compound	system	method	remark	result
W(110) (clean surface)	reaction AlMe2(OiPr) → AlC4H10O* + CH3* (AlMe2(OiPr) = isopropoxodimethylaluminium) at a full inhibitor layer of butanethiol (bound by BuSH → C4H9* + S* + ½ H2; 2.7 per nm²), less one molecule per cell,, cell footprint 1.48 nm²	r²SCAN+rVV10	not checked against measurements	apparent activation energy relative to the separated reactants -2.14 eV; energy barrier with respect to the adsorbed state 0.28 eV; change in transition-state energy on inhibition, inhibited minus uninhibited, most favourable site on each surface 0.85 eV; ΔE, separated reactants → adsorbed products -2.42 eV
OH-terminated amorphous SiO2 (4.1 OH nm⁻²)	reaction O-H* + Hf(NMe2)4 → O-Hf(NMe2)3* + HNMe2 (Hf(NMe2)4 = tetrakis(dimethylamido)hafnium) at a full inhibitor layer of butyl(dimethylamino)dimethylsilane (bound by SiMe2(nBu)(NMe2) + H* → SiC6H15* + C2H7N; 2.1 per nm²), less one molecule per cell,, cell footprint 1.45 nm²	rev-vdW-DF2//r²SCAN+rVV10	not checked against measurements; from a constrained structure, not a true saddle; one patch of a glass that a learned potential made; the slab has a lower form	apparent activation energy relative to the separated reactants -0.88 eV; energy barrier with respect to the adsorbed state 0.13 eV
Ru(0001) (clean surface)	reaction [C4H10O3P]H* + HfCl4 → [C4H10O3P]HfCl3* + HCl at a full inhibitor layer of butylphosphonic acid (bound by BuPO3H2 → PC4H10O3* + ½ H2; 5.7 per nm²), less one molecule per cell,, cell footprint 1.57 nm²	r²SCAN+rVV10	not checked against measurements; the reference layer relaxed to a lower form; the top may be a constrained point on the way into the layer	apparent activation energy relative to the separated reactants 1.01 eV
OH-terminated amorphous Al2O3 (7.2 OH nm⁻²)	reaction [C3H7O]* + Mo(CO)6 → [C3H7O]Mo(CO)5* + CO at a full inhibitor layer of isopropanol (bound by iPrOH + OH* → C3H7O* + H2O; 3.6 per nm²), less one molecule per cell,, cell footprint 1.11 nm²	HSE06-D3(BJ)//r²SCAN+rVV10	not checked against measurements; one patch of a glass that a learned potential made; the slab has a lower form	apparent activation energy relative to the separated reactants 0.71 eV; energy barrier with respect to the adsorbed state 1.40 eV; ΔE, separated reactants → adsorbed products 0.32 eV; ΔE, separated reactants → separated products 0.34 eV
a-Si3N4 surface bearing 4.3 NH2 groups and 4.3 NH groups per nm²	reaction N-H* + Ru(tmm)(CO)3 → N-Ru(CO)3(tmm·H)* (Ru(tmm)(CO)3 = tricarbonyl(trimethylenemethane)ruthenium) at a full inhibitor layer of trichloro(propyl)silane (bound by Si(nPr)Cl3 + H* → SiC3H7Cl2* + HCl; 2.6 per nm²), less one molecule per cell,, cell footprint 1.16 nm²	r²SCAN+rVV10	not checked against measurements; from a constrained structure, not a true saddle; its edge-sharing tetrahedra may be unusually reactive; one patch of a glass that a learned potential made; the slab has a lower form; the true top may be higher	apparent activation energy relative to the separated reactants 1.06 eV; energy barrier with respect to the adsorbed state 1.58 eV; change in transition-state energy on inhibition, inhibited minus uninhibited, most favourable site on each surface 0.68 eV
bare TiN(100)	reaction [CH3S]* + Ru(tmm)(CO)3 → [CH3S]Ru(tmm)(CO)2* + CO (Ru(tmm)(CO)3 = tricarbonyl(trimethylenemethane)ruthenium) at a full inhibitor layer of methanethiol (bound by MeSH → CH3S* + ½ H2; 6.2 per nm²), 1.78 nm² cell	rev-vdW-DF2//r²SCAN+rVV10	not checked against measurements; an unconfirmed saddle	apparent activation energy relative to the separated reactants 1.57 eV; energy barrier with respect to the adsorbed state 1.95 eV
bare Mo(110)	reaction MoO2(acac)2 → C10H13MoO6* + H* (by C-H scission; MoO2(acac)2 = bis(acetylacetonato)dioxomolybdenum) at a full inhibitor layer of acetic acid (bound by AcOH → C2H3O* + O* + ½ H2; 3.9 per nm²), less one molecule per cell,, 1.54 nm² cell	optB88-vdW//r²SCAN+rVV10	not checked against measurements	apparent activation energy relative to the separated reactants -2.13 eV; energy barrier with respect to the adsorbed state 1.07 eV; change in transition-state energy on inhibition, inhibited minus uninhibited, most favourable site on each surface 3.61 eV
Cu(111) (clean surface)	reaction Hf(NMe2)4 → Hf(NMe2)3* + NMe2* (Hf(NMe2)4 = tetrakis(dimethylamido)hafnium) at a full inhibitor layer of methanethiol (bound by MeSH → CH3S* + ½ H2; 6.1 per nm²), less one molecule per cell,, cell footprint 1.48 nm²	rev-vdW-DF2//r²SCAN+rVV10	not checked against measurements; the inhibitors move aside, over an unknown barrier	apparent activation energy relative to the separated reactants 0.32 eV; energy barrier with respect to the adsorbed state 0.65 eV; ΔE, separated reactants → adsorbed products 0.11 eV